DFT results

crystal & symmetry & case & method & remark & computed band gap [eV] \\
\hline
orthorhombic Rb$_{3}$AuBr$_{2}$ & Immm & in the Rb$_{3}$AuI$_{2}$ lattice & SG4 & - & 3.28 \\
orthorhombic NaInH$_{4}$ & Cmcm & - & r2SCAN & - & 4.66 \\
AuAs & Imma & on the lattice of AuP & PBEsol & - & 0.00 \\
CdPtSn2O6 & Cmmm & - & HSE06 & doubtful & 0.23 \\
rhombohedral Ge$_{5}$S$_{4}$Te & R$\bar{3}$m & - & HSE06 & - & 0.30 \\
Al$_2$As$_2$GaInSb$_2$ & Cm, #8 & uniaxial strain ε = +2.4% along [010] & HSE06 & - & 0.95 \\
tetragonal CdMg$_{4}$S$_{4}$Se & I$\bar{4}$m2 & -3% biaxial strain parallel to (110) & HSE06 & - & 3.60 \\
Pb2HgSnTe4 & P4mm & - & HSE06 & - & 0.00 \\
cubic Al$_{4}$P$_{3}$N & P$\bar{4}$3m & - & AK13 & - & 1.72 \\
scheelite-type BaWO$_{4}$ & - & (001)-plane biaxial strain: +3%, cell clamped out of plane & HSE06 & - & 6.32 \\
rhombohedral Ag$_{2}$In & R3m & - & LDA (VWN) & - & 0.00 \\
cubic Rb$_{3}$RhH$_{6}$ & Fm$\bar{3}$m & uniaxially strained by -2.4% along [110], zero transverse strain & HISS+SOC & - & 5.18 \\
CuGaCl4 & I-4 & -1% biaxial strain in the (001) plane & HSE06 & - & 3.89 \\
trigonal SrAlGaGe$_{2}$O$_{8}$ & P3 & - & WC & - & 3.43 \\
tetragonal Zr$_{4}$W & I4/m & in the Ti$_{4}$W lattice & r2SCAN & - & 0.00 \\
trigonal InGa$_{2}$AsSb$_{2}$ & P3m1 & (0001)-plane biaxial strain: -3.6%, cell clamped out of plane & HSE06 & - & 0.00 \\
trigonal Sn$_{2}$S$_{3}$Te & P$\bar{3}$m1 & +0.5% biaxial strain parallel to (0001) & rVV10 & - & 0.33 \\
orthorhombic Rb$_{3}$K$_{3}$OSe$_{2}$ & Fmm2 & - & DD-RSH-CAM & - & 3.17 \\
monoclinic K$_{2}$NaInI$_{4}$ & P2/m & - & HSE06 & - & 3.48 \\
monoclinic Na$_{2}$MgTiTe$_{4}$ & P2/m & - & HISS & doubtful & 0.59 \\
monoclinic Pb$_{2}$O$_{3}$ & P2$_{1}$/c & - & LDA & - & 1.05 \\
trigonal MoCu$_{2}$Au$_{2}$ & P$\bar{3}$m1 & - & PBEsol & - & 0.00 \\
trigonal MnBi$_{2}$O$_{6}$ & P$\bar{3}$1m & - & HSE06 & not the ground state; doubtful & 0.50 \\
B3N2P & Imm2 & - & HSE12s & - & 1.64 \\